compound; system; functional; remark; result
the reaction dmap* → CH3N(CH3)CH2C(CH3)O* + H* on Ni/Si-terminated NiSi(111); dmap: 1-dimethylamino-2-propoxide; harmonic transition-state theory on optB88-vdW//rev-vdW-DF2; the same calculation in rev-vdW-DF2 missed its lab check on barriers; "log₁₀ of the forward rate constant kf (s⁻¹) at 200 °C -1.9; log₁₀ of the forward rate constant kf (s⁻¹) at 300 °C 0.6; log₁₀ of the forward rate constant kf (s⁻¹) at 400 °C 2.5; base-10 logarithm of the per-site reverse rate constant in s⁻¹ at 300 °C and unit coverages -2.2"
a-InGaZnO₄ at a low density of 5.24 g/cm³; "O atom (neighbours In at 2.12 Å (which has 4 O), In at 2.20 Å (5 O), Ga at 2.21 Å (4 O), In at 2.44 Å (5 O); 3.09 Å from the defect) at an O vacancy (charge +1; the missing O was bonded to 2 Ga and 1 Zn; nearest metals Ga at 1.8 Å, Zn at 2.1 Å, Ga at 2.5 Å, In at 3.4 Å and In at 3.7 Å)"; HSE06 on r2SCAN geometries; "not checked against measurements; a learned potential made the glass; this form is never the stable one in HSE06"; "¹⁷O isotropic hyperfine coupling constant -70.5 MHz; principal ¹⁷O HFCC (smallest in magnitude) -57.5 MHz; principal ¹⁷O HFCC (middle in magnitude) -57.8 MHz; largest-magnitude ¹⁷O A-tensor principal component -96.2 MHz"